Simulation summary

Compound	Case	Method	Remark	Result
O monovacancy next to 2 La substituted for 2 Hf near the interface of amorphous SiO$_{2}$ capped with amorphous HfO$_{2}$	distance from interface 1 into the amorphous HfO$_{2}$: 2.7 Å	HSE06 hybrid DFT	one site in one model	net spin moment (charge state +1) 1 μB; largest Hirshfeld spin of one atom, on O (charge state +1) 0.47 μB
C_i near SiO$_{2}$/4H-SiC on the polar (0001) and (0001̄) faces (model 3)	0.6 Å into the amorphous SiO2 from interface 2, the C face, (000-1), of 4H-SiC against SiO2, bonded to 1 C + 1 O at charge +2, bonded to 1 C + 1 H + 2 Si at charge -2	HSE06 hybrid DFT	one site in one model; the defect moves or rebonds away from this site	net spin moment (charge state +1) 1 μB; length of the C atom's shortest bond, to H (charge state +1) 1.093 Å; intrinsic atomic orbital (IAO) charge of the C atom (charge state +1) 0.27 e; largest Hirshfeld spin of one atom, on C (charge state +1) 0.59 μB
H interstitial close to the Si(001)/HfSiO$_{4}$ interface	0.1 Å into the amorphous HfSiO4 from interface 2, the lower (001) face of Si against HfSiO4, bonded to 2 Si at charge +1, bonded to 1 Si at charge -1	HSE06 hybrid DFT	one site in one model	net spin moment (charge state -1) 0.00 μB; length of the H atom's shortest bond, to Si (charge state -1) 1.491 Å; intrinsic atomic orbital (IAO) charge of the H atom (charge state -1) -0.14 e
one Ne atom on free-standing monolayer 1H-WS2 with a vacancy of one W and three of its S neighbours (cut from the upper face)	in its physisorption well on the way out below	r2SCAN+rVV10	the defect has reconstructed, with an atom moved to another site	net spin moment 0.00 μB
O interstitial near the o-Hf$_{0.5}$Zr$_{0.5}$O$_{2}$(100)/a-SiO$_{2}$ interface	interface 1, 1.2 Å into a-SiO$_{2}$, charge +2: bonded to 1 O + 1 Si, charge -2: bonded to 1 Hf + 1 Si	HSE06 hybrid DFT	one site in one model	net spin moment (charge state -1) 1 μB; length of the O atom's shortest bond, to Si (charge state -1) 1.646 Å; intrinsic atomic orbital (IAO) charge of the O atom (charge state -1) -0.50 e; largest Hirshfeld spin of one atom, on O (charge state -1) 0.86 μB
free-standing monolayer 1H-MoS2 with a vacancy of one Mo and all its six S neighbours	repeating cell of 74 sheet atoms	RPBE-D3(0) on r2SCAN+rVV10 geometries	-	net spin moment 6 μB
interstitial H near the interface of amorphous SiO2 on monolayer MoS2	0.4 Å into the monolayer MoS2 from interface 1, bonded to 1 O at charge +1, bonded to 1 S at charge -1	HSE06+D3(BJ)	one site in one model	net spin moment (charge state 0) 1 μB; length of the H atom's shortest bond, to S (charge state 0) 1.375 Å; intrinsic atomic orbital (IAO) charge of the H atom (charge state 0) 0.10 e; largest Hirshfeld spin of one atom, on Mo (charge state 0) 0.68 μB
Si on Ga's site with added H near the interface of Si3N4 on the polar faces of GaN	0.8 Å deep in GaN, interface 1, Ga-face (0001) GaN/Si$_{3}$N$_{4}$	HSE06 hybrid DFT	one site in one model; its depth differs with its charge	net spin moment (charge state +2) 0.00 μB
nitrogen on oxygen's site with extra hydrogen near the interface of amorphous SiO$_{2}$ on amorphous InGaZnO$_{4}$, model 2	distance from interface 1 into the amorphous InGaZnO$_{4}$: 1.5 Å	HSE06 hybrid DFT	one site in one model; the passivant doesn't stay bonded at the defect; its depth differs with its charge	net spin moment (charge state +6) 0.00 μB
OH on Sb's site in free-standing monolayer antimonene (buckled honeycomb)	-	HSE06 hybrid DFT	such sites, shapes and spins missed their lab check	net spin moment (charge +1) 1 μB; net spin moment (charge 0) 0.0 μB; net spin moment (charge -1) 1 μB
V_O–2H complex near the Al$_{2}$O$_{3}$/Ge(001) interface	depth 0.4 Å into a-Al$_{2}$O$_{3}$ above interface 1, the upper Ge(001) face	HSE06 hybrid DFT	one site in one model	net spin moment (charge state +1) 1 μB; largest Hirshfeld spin of one atom, on Ge (charge state +1) 0.42 μB
near-interface V_O, amorphous Al$_{2}$O$_{3}$ on 1L MoS$_{2}$	a-Al$_{2}$O$_{3}$ side, 6.2 Å from interface 1, site with 3 Al nearest neighbors	HSE06+D3(BJ)	one site in one model	net spin moment (charge state 0) 0.00 μB; shortest distance across the vacancy, Al-Al (charge state 0) 2.81 Å
isolated CO molecule on unsupported graphene perforated by a one-ring, six-atom pore	bond-broken, chemisorbed state	RPBE-D3(0) on r2SCAN+rVV10 geometries	one such state, which may not be the lowest; the spin state depends on the k-mesh	net spin moment 2 μB; size of the largest atomic moment that opposes the main one (in its PAW sphere) 0.48 μB; size of the largest atomic moment (in its PAW sphere) 0.72 μB
N_Si point defect near the SiO$_{2}$/Si(001) interface	8.9 Å from interface 1 into the Si, bonded to 4 Si atoms	HSE06 hybrid DFT	one site in one model	net spin moment (charge state 0) 1 μB; length of the N atom's shortest bond, to Si (charge state 0) 1.829 Å; intrinsic atomic orbital (IAO) charge of the N atom (charge state 0) -0.96 e; largest Hirshfeld spin of one atom, on Si (charge state 0) 0.48 μB
single F atom on free-standing graphene, divacancy with 4 rim C → O substitutions	at the transition state for permeation	r2SCAN+rVV10	the spin state depends on the k-mesh	net spin moment 0.80 μB
an O vacancy with added F near the interface of amorphous La2O3 on amorphous SiO2	0.3 Å into the amorphous SiO2 from interface 1	HSE06 hybrid DFT	one site in one model	net spin moment (charge state +1) 0.00 μB; length of the F atom's shortest bond, to Si (charge state +1) 1.649 Å; intrinsic atomic orbital (IAO) charge of the F atom (charge state +1) -0.48 e